First-principles data

| Crystal | System | Method | Remark | Zn 1s binding energy shift without final-state effects, relative to the Zn average in the defect-free film [eV] | Initial-state contribution to the Zn 1s binding energy shift, referenced to the same atom with no defect present [eV] |
|---|---|---|---|---|---|
| amorphous Ga-Zn-O with Ga:Zn = 1:1 | Zn atom (bonded to 4 O; 2.87 Å from the defect) at an O vacancy holding two H (charge 0; as two H on metals; the missing O was bonded to 2 Ga and 1 Zn; nearest metals Ga at 1.8 Å, Ga at 1.9 Å, Zn at 2.4 Å, Zn at 2.6 Å and Ga at 3.4 Å) | r²SCAN | not checked against measurements; a learned potential made the glass; includes a lasting rearrangement of the glass; with the core hole its sign may differ | 0.51 | 0.26 |
| a-InGaZnO (In:Ga:Zn = 1:3:6) | Zn atom (bonded to 3 O; to 4 O without the defect; 3.86 Å from the defect) at an O vacancy holding one H (charge +1; as H on metal; the missing O was bonded to 1 Ga and 3 Zn; nearest metals Zn at 1.7 Å, Zn at 2.1 Å, Ga at 2.7 Å, Zn at 2.7 Å and Ga at 3.5 Å) | r²SCAN | not checked against measurements; a learned potential made the glass; without the cell's charged background, about 0.2 eV higher per unit of positive charge; with the core hole its sign may differ | 0.77 | 0.39 |